Computed values

SnS2 in I-42d, -4.5% biaxial strain in the (100) plane; HSE06@PBE; calculated E$_{g}$^dir 2.423 eV [expt.: unstrained SnS2 (CdI2 type, P-3m1): smallest direct gap 2.88 eV (single crystal, forbidden direct transitions, optical absorption)]
Pb$_{2}$CGe in P-4m2; DFT (PBEsol) (remark: without LO-TO splitting); highest phonon wavenumber at q = 0 (without LO–TO splitting) 431 cm^-1